Compound; Case; Method; Result
second intermediate in the aqueous cleavage of the Si-O bond of Si(OSiH3)F2-OSiH3 (a cluster model of SiO2) by water (helped by H2PO4⁻); "3 further explicit waters, etchant at 1 mol/L, associative path; at this point: adduct"; B3LYP-D4/C-PCM; Si–O(leaving group) distance 1.655 angstrom
first intermediate in the aqueous cleavage of the Si-O bond of Si(OH)2-O in the ring Si(OH)2O(SiH2O)4 (a cluster model of SiO2) by HF2⁻; "3 further explicit waters, etchant at 1 mol/L, associative path; at this point: adduct"; B3LYP-D4/C-PCM; "Si–O(leaving group) distance 1.746 angstrom; d(Si–F) of the new bond 1.766 angstrom; angle between the newly formed bond and the leaving-group bond 179 °"
second transition state in the aqueous cleavage of the Si-O bond of Si(NH2)2(OH)-OSiH3 (a cluster model of silicon oxynitride) by water (helped by H3PO4); "3 further explicit waters, etchant at 1 mol/L, associative path; at this point: H transfer"; B3LYP-D4/C-PCM; "Si–O(leaving group) distance 1.656 angstrom; imaginary frequency magnitude 312 cm^-1"
the second intermediate in the aqueous cleavage of the Si-O bond of Si(OH)3-OH by H2SO4; "3 further explicit waters, etchant at 1 mol/L, its parts already together, associative path; at this point: adduct"; B3LYP-D4/C-PCM; Si–O(leaving group) distance 1.912 angstrom